Computed values

initial intermediate in aqueous-phase Al–N bond breaking by H3PO4 in the AlCl2(H2O)–NH2 cluster model of AlN, 3 further explicit waters, etchant at 1 mol/L, a path on which the metal first binds the new group; at this point: with the bond whole and a new group other than water on the metal by B3LYP-D4/C-PCM -> Al(central)–N(leaving) bond length 1.998 Å
α-quartz SiO2, (F_{O} + Mg_{Si}) complex, energetically preferred configuration in each charge state by DD-r2SCAN (remark: not checked against measurements) -> defect relaxation volume in charge state -1 at E_F = E_VBM 17.8 Å3, Ω_rel for q = -1 with E_F at the conduction-band minimum -2.9 Å3, dE_f/dε_∥ ((001) biaxial strain, tension positive, charge state -1, E_F = E_VBM) -91 meV/%, rate of change of the formation energy with uniaxial-stress tensile strain along [100], q = -1, Fermi energy at the valence band edge, lowest value over orientations -60 meV/%, max ∂E_form/∂ε for [100] uniaxial stress, tension positive, maximum taken over orientations, charge state q = -1, ε_F = VBM -1 meV/%
O interstitial near the amorphous Al2O3/amorphous InGaZn4O7 interface, 4.4 Å into the amorphous Al2O3 from interface 1, bonded to 3 Al at charge +2, bonded to 4 Al at charge -2, Fermi level at the VBM of amorphous InGaZn4O7, against O2 molecules by r²SCAN (remark: one site in one model; the defect moves or rebonds away from this site; its depth differs with its charge; not checked against measurements) -> defect formation energy in charge state +1 0.79 eV
clean (111) surface of iridium, Cl atom (in Cl4W; bonded to W) of the adsorbed product of the step WCl5 → WCl4* + Cl*, surface concentration Γ = 0.98 nm⁻² by RPBE ΔSCF on r2SCAN+rVV10 geometries (remark: its lab check passed, but had no case like this; the product may have lower forms) -> Cl 2p3/2 binding energy (referenced to the Fermi level, calibrated to one measured line) 198.24 eV
AlN in the NaCl (B1) structure containing 8.33% gallium and 8.33% yttrium on the metal sites, 0 GPa, Al40Ga4Y4N48 quasirandom supercell, single configuration by r2SCAN+rVV10 -> average effective coordination number of N 5.7, mean bond length of nitrogen atoms 2.057 Å
breaking of the Si-N bond by H2F3⁻(aq) in SiN_x modeled as the cluster Si(NHSiH3)(NH2)2-NHSiH3, associative pathway, 3 additional explicit waters, etchant concentration 1 mol/L by LC-ωPBE-D3(BJ)/SMD//B3LYP-D4 (remark: this method missed its lab check; the change with temperature is unreliable; probably overstates the barrier, as another protonated group would leave first; ωB97M-V's Si-N barriers are far below those from measured etch rates) -> base-10 logarithm of the per-bond Eyring rate in s⁻¹ at 80 °C and an etchant concentration of 1 mol L⁻¹ 6.5
Hf0.5Zr0.5O2 in the tetragonal P42/nmc phase with 9.38% lanthanum and 9.38% vanadium substitution on the cation sublattice, 0 GPa, Hf13Zr13La3V3O64 quasirandom supercell, single configuration by r2SCAN+rVV10 (remark: the tetragonal cell is distorted, and is tetragonal only on average) -> mass density ρ 7.697 g/cm³, effective frequency of the polar phonons 240 cm-1
diamond cubic Si [Fd-3m], Au on Si's site next to interstitial C, net spin 0 μB at charge -1 and 1 μB at charge -2 by DD-r2SCAN (remark: the same atoms are lower as another defect; the spin is unsure; may be a broken-symmetry spin state) -> double acceptor level (-1/-2) above E_v 1.05 eV, double acceptor level (-1/-2) below E_c 0.10 eV
clean, distorted cubic TaN(100) surface, C atom (bonded to F and 2 C) of intact adsorbed hexafluorobutadiene, surface concentration Γ = 0.65 nm⁻² by RPBE ΔSCF on r2SCAN+rVV10 geometries (remark: not checked against measurements; the thin slab distorts; the surface is metastable, as it has a lower form; the slab is probably too thin, so it may be 0.4 eV off; at best metastable, as a reacted form is lower) -> core-level C 1s binding-energy shift (relative to C bonded to 2 C and F in gaseous C4F6, after adding the adsorbate-free surface's work function) -3.95 eV
C6H6-precovered Mo(110) (1.1 C6H6 per nm²) with adsorbed N2H4, simulation cell of 1.75 nm² in the surface plane by RPBE//rev-vdW-DF2 (remark: the same calculation in rev-vdW-DF2 missed its lab check on clean surfaces; the clean surface's cell may differ in width) -> ΔΔE_ads vs. clean surface (positive = weaker binding) 0.28 eV
F-terminated Ge(100)-(2×1) (one F per dimer atom), etch step (*Ge)2(*GeF)GeF + Cl2(g) → (*Ge)2GeClF + *GeClF (Cl2 breaking the Ge-Ge dimer bond), periodic slab with a lateral area of 1.28 nm² by HSE06-D3(BJ)//r2SCAN+rVV10 with a ωB97M-V cluster correction (remark: not checked against measurements) -> E_ads of the reactant (negative if bound) -0.20 eV, energy of the product state with respect to the non-interacting reactants -3.38 eV
cleavage of CH3CH2OH* into CH2CH2OH* and H* on the (0001) face of ruthenium predosed with 3.1 Me-amd per square nanometre, 1.59 nm² cell, Me-amd: N,N'-dimethylacetamidinate by RPBE//rev-vdW-DF2 (remark: it binds differently on the clean surface; the clean surface's cell may differ in width) -> transition-state energy relative to that on the clean surface, both referenced to the gas phase 1.76 eV
H-covered (0001) surface of GaN, reaction GeH4(g) + H* → GeH3* + H2(g) (exchange with a surface group; the molecule's H atom bonds to the surface group's H atom, and the rest of the molecule stays on the surface) at a surface Ga atom, H on 3 of every 4 surface atoms, 1.05 nm² slab cell by r2SCAN+rVV10 -> Bader charge of the reacting Ge atom at the transition state 0.88 e
amorphous In-Ga-O with In:Ga = 1:2, Ga atom (neighbours O at 1.84, 1.86 and 1.88 Å; H at 1.59 Å; nearest metal Ga at 2.97 Å; 1.59 Å from the defect) at an O vacancy holding one H (charge +1; as H on metal; the missing O was bonded to 3 Ga; nearest metals Ga at 1.9 Å, Ga at 1.9 Å, Ga at 2.6 Å, In at 3.2 Å and Ga at 3.3 Å) by LAK ΔSCF on r2SCAN geometries (remark: not checked against measurements; a learned potential made the glass; without the cell's charged background, about 0.2 eV higher per unit of positive charge) -> core-electron binding energy shift ΔCEBE of Ga 2p from the Ga mean in the defect-free film -0.14 eV
3C-SiC (F-43m) with Zn on 1.56% of the C sites (7.6×10²⁰ cm⁻³), periodic array of neutral dopants, at the undoped r2SCAN lattice, no spin-orbit coupling by r²SCAN (remark: not checked against measurements) -> calculated average energy above E_V of the second-lowest majority-spin defect band in the gap 1.34 eV, calculated lower edge of the second-lowest majority-spin in-gap impurity band relative to the valence band maximum 1.18 eV, calculated top of the second-lowest majority-spin impurity band in the gap above the valence band edge 1.50 eV, electron occupancy of the next-to-lowest majority-spin impurity band in the gap 100 %, share on Zn of the second-lowest majority-spin impurity band in the gap 27 %, 2nd-lowest majority-spin in-gap IB weight on Zn's neighbors 27 %
wurtzite AlN(0001) capacitor with short-circuited Al(111) electrodes, 8 cation planes thick, fcc Al strained to fit the film, abrupt single-domain model, polarized from bottom to top, with one N vacancy in the layer of cation plane 3 from the bottom, one per 58 Å², neutral cell, planes counted from the interface that the polarization points away from by r2SCAN+rVV10 (remark: not checked against measurements; an electrode reconstructed) -> average cation Bader charge in cation layer 1 2.40 e, average cation Bader charge in cation layer 2 2.40 e, average cation Bader charge in cation layer 3 2.17 e, average cation Bader charge in cation layer 4 2.40 e, average cation Bader charge in cation layer 5 2.40 e, average cation Bader charge in cation layer 6 2.40 e
luzonite Ga0.75Al0.25As, Ge_{Al}, ordered structure, atoms exchanged with the bulk elements by rev-vdW-DF2 with HSE06 band edges (remark: not checked against measurements) -> defect formation energy at mid-gap 1.30 eV, defect charge state q (E_F at midgap) 1 e
Si2N2O-covered Si(001), N atom (bonded to 4 Si at 1.79 to 1.93 Å; 4.4 Å from the defect's centre; 0.6 Å into the amorphous Si2N2O from the interface) at an N vacancy (charge +1; 3.2 Å into the amorphous Si2N2O from the interface) in a stack by HSE06 ΔSCF (remark: atoms' shifts narrowly missed their lab check; one small model of the interface) -> ΔE_B(N 1s) referenced to the average line position inside the a-Si2N2O layer without the defect 1.48 eV
amorphous mixed oxide of indium, gallium and zinc in the atomic proportions 2:3:1, In atom (bonded to 4 O; to 5 O without the defect; 3.08 Å from the defect) at interstitial H (charge -1; as a hydroxyl; nearest metals Ga at 2.4 Å, Ga at 2.5 Å, In at 2.6 Å, Ga at 2.7 Å and In at 2.9 Å) by r²SCAN (remark: not checked against measurements; a learned potential made the glass; it may ionize in a larger cell; metals trap two of the electrons, and in HSE06 such forms are almost never as stable as charge +1; without the cell's charged background, about 0.2 eV higher per unit of positive charge; with the core hole its sign may differ) -> initial-state contribution to the In 1s binding energy shift from the average over In atoms in the defect-free film -0.22 eV, defect-induced initial-state shift in the In 1s binding energy of the same atom 0.07 eV
individual Ge atom on the (111) surface of Ag by r2SCAN+rVV10 -> shortest distance to an Ag atom at the transition state of the lowest-barrier hop 2.50 Å, saddle-point height over the outermost atom of the clean surface, lowest-energy hopping path 1.87 Å, Bader partial charge at the lowest-barrier hop's transition state 0.17 e, adatom spin moment magnitude (Hirshfeld) at the lowest-barrier hopping saddle point 0.00 Bohr magnetons
amorphous Ga-Zn-O with Ga:Zn = 5:1, O atom (bonded to 2 Ga and 1 Zn; 3.66 Å from the defect) at an O vacancy holding one H (charge -1; as H on metal; the missing O was bonded to 2 Ga and 1 Zn; nearest metals Ga at 1.4 Å, Ga at 1.8 Å, Zn at 2.8 Å, Ga at 3.2 Å and Ga at 3.3 Å) by LAK on r2SCAN geometries (remark: such values missed their lab check; a learned potential made the glass; metals trap two of the electrons) -> ¹⁷O quadrupolar coupling constant C_Q 5.80 MHz
ferroelectric orthorhombic HfO2, In_{Hf}, charge -2, spin 1/2, about C1 symmetry, nucleus: O with 3 Hf at 2.08 to 2.17 Å, 2.53 Å from the atom with the most spin by r2SCAN on HSE06 geometries (remark: this charge is never the stable one; the electron may be partly the host's own) -> N↑ − N↓ in the atom's Voronoi cell 0.054 electrons
single Au atom adsorbed on Cu(100) at a biaxial strain of −3% by PBEsol (remark: the same calculation in r2SCAN+rVV10 missed its lab check on metal adatoms) -> E_b of the adatom relative to the free atom (negative = bound) -3.637 eV
amorphous InGaZnO4 of low density (4.75 g/cm³), Zn atom (neighbours O at 1.90 and 1.93 Å; nearest metal Zn at 2.74 Å; 2.34 Å from the defect) with the most spin in its sphere at an O vacancy holding one H (charge 0; as H on metal; the missing O was bonded to 1 In and 3 Zn; nearest metals Zn at 1.8 Å, Zn at 1.9 Å, In at 2.1 Å, Zn at 2.3 Å and Zn at 3.4 Å) by HSE06 on r2SCAN geometries (remark: a learned potential made the glass; this form is never the stable one in HSE06) -> site-projected s spin magnetisation (PAW sphere) 0.087 electrons, p-orbital spin population in the atom's PAW sphere 0.065 electrons, local d spin magnetization in the PAW sphere 0.014 electrons